formula  theory  remark  Mo-C bond length in the transition state (breaking bond) [Å]  length of the forming C-H bond in the transition state [Å]  ν_imag of the transition state (magnitude, slab frozen) [cm-1]  net Bader charge of the adsorbate at the transition state [e]
reaction MoH2Cp2* + H* → MoH2(Cp)* + CpH* on Mo(110)  rev-vdW-DF2  the saddle is only one stage's, and another may be higher; DFT didn't follow the whole path  2.52  1.49  820  -1.53